RPBE predicts that V_O near the interface of HfO2/SiO2 on Si0.5Ge0.5(001) pseudomorphically strained to Si (0.7 Å into the amorphous SiO2 from interface 1, the upper (001) face of Si0.5Ge0.5 against SiO2, total charge 0, reaction: Si-Si + H2O → Si-OH + H-Si) (remark: one path at one site in one model; not checked against measurements) has an initial-state energy relative to the isolated neutral site and gas-phase H2O of 0.45 eV, a saddle-point energy relative to the neutral site and H2O at infinite separation of 1.16 eV and an energy change from the isolated neutral site and gaseous H2O to the final state of -0.72 eV.
r2SCAN+rVV10 gives O vacancy in the vicinity of the a-SiO2/a-Al2O3 interface (6.1 Å into the amorphous SiO2 from interface 1, total charge 0, reaction: among the atoms of Si-Si + H2O, a step that breaks O-H and forms Si-H) (remark: one path at one site in one model; may include a change elsewhere in the stack; the start is hardly a minimum; not checked against measurements) an initial-state energy relative to the isolated neutral site and gas-phase H2O of -0.68 eV.
hybrid DFT (HSE06) predicts that O vacancy in the vicinity of the a-SiO2/a-La2O3 interface (5.9 Å into the amorphous SiO2 from interface 1, total charge 0, reaction: Si-Si + H2O → Si-OH + H-Si) (remark: one path at one site in one model; not checked against measurements) has an initial-state energy relative to the isolated neutral site and gas-phase H2O of -0.28 eV, a saddle-point energy relative to the neutral site and H2O at infinite separation of 0.92 eV and an energy change from the isolated neutral site and gaseous H2O to the final state of -1.33 eV.
hybrid DFT (HSE06) gives a regular Si-O bond near the interface of HfO2/SiO2 on Si0.75Ge0.25(001) strained to Si (0.5 Å into the amorphous SiO2 from interface 1, the upper (001) face of Si0.75Ge0.25 against SiO2, total charge 0, reaction: Si-O + H2O → Si-OH + H-O) (remark: one path at one site in one model; the molecule starts bonded to another atom; may include a change elsewhere in the stack; not checked against measurements) an initial-state energy relative to the isolated neutral site and gas-phase H2O of -1.46 eV.